{"compound": "Ta7Ir", "space_group": "I4/mmm", "method": "WC", "computed band gap [eV]": 0.00}